{"compound": "YB3O6", "space_group": "Ibam", "system": "Y_i", "method": "HSE06", "charge-state transition level (3+/+) referenced to the VBM [eV]": 3.81, "charge-state transition level (3+/+) under the CBM [eV]": 3.12, "charge-state transition level (+/0) referenced to the VBM [eV]": 5.11, "charge-state transition level (+/0) under the CBM [eV]": 1.82, "charge-state transition level (2-/3-) referenced to the VBM [eV]": 5.97, "charge-state transition level (2-/3-) under the CBM [eV]": 0.96}
{"compound": "hexagonal La2O3", "space_group": "P-3m1", "system": "Sr on La's site next to Y on La's site", "method": "HSE06", "charge-state transition level (0/-) referenced to the VBM [eV]": 0.66, "charge-state transition level (0/-) under the CBM [eV]": 4.65}
{"compound": "Li2ZnSnSe4", "space_group": "Pc", "system": "V_Li, site 2a at 0.25 0.34 0.76", "method": "r²SCAN with HSE06 band edges", "remark": "further charges may be stable", "charge-state transition level (0/-) referenced to the VBM [eV]": 0.73, "charge-state transition level (0/-) under the CBM [eV]": 1.85}
{"compound": "HfZrO4", "space_group": "Pc", "system": "La_Hf-Mg_Hf complex, an ordered alloy", "method": "HSE06", "charge-state transition level (0/-) referenced to the VBM [eV]": 0.92, "charge-state transition level (0/-) under the CBM [eV]": 4.67, "charge-state transition level (-/3-) referenced to the VBM [eV]": 1.71, "charge-state transition level (-/3-) under the CBM [eV]": 3.87}
{"compound": "α-NaFeO2-type SrHfN2", "system": "Nb_Hf", "method": "DD-RSH-CAM", "charge-state transition level (+/0) referenced to the VBM [eV]": 1.27, "charge-state transition level (+/0) under the CBM [eV]": 0.00}
{"compound": "BaMg3TiN4", "space_group": "Cm", "system": "K_Ba", "method": "DD-RSH-CAM", "remark": "further charges may be stable", "charge-state transition level (0/-) referenced to the VBM [eV]": 1.03, "charge-state transition level (0/-) under the CBM [eV]": 2.76}
{"compound": "wurtz-stannite Cu2ZnSiS4", "system": "V_Si", "method": "HSE06", "remark": "further charges may be stable", "charge-state transition level (2-/3-) referenced to the VBM [eV]": 1.77, "charge-state transition level (2-/3-) under the CBM [eV]": 0.89, "charge-state transition level (3-/4-) referenced to the VBM [eV]": 2.26, "charge-state transition level (3-/4-) under the CBM [eV]": 0.41}
{"compound": "BaP10", "space_group": "Cmc21", "system": "S on P's site, site 4a at 0 0.19 0.58", "method": "r²SCAN with HSE06 band edges", "remark": "further charges may be stable", "charge-state transition level (+/-) referenced to the VBM [eV]": 1.33, "charge-state transition level (+/-) under the CBM [eV]": 0.62}